Calculated properties

- BaAgF5 in P-1, (001) surface, 7.6 Å film: DFT-r2SCAN calculated smallest direct gap 1.996 eV
- tetragonal Sc-Rh-Au compound Sc5RhAu4 (110) in P4/mmm, No. 123, d_slab = 4.7 Å: HSE12s density of states within about 0.2 eV of the Fermi level 0.651 states/eV per atom
- trigonal Rh-Pd compound RhPd (0001) in P-3m1, No. 164, d_slab = 8.9 Å: DFT-r2SCAN mean distance to the nearest neighbour 2.670 Å, distance between the film's outermost nuclei 6.639 Å, shortest distance between two atoms 2.622 Å
- monoclinic Ta-Ti-V-Fe compound Ta4TiV3Fe4 in P2/m, No. 10: DFT-PBEsol calculated band gap 0.00 eV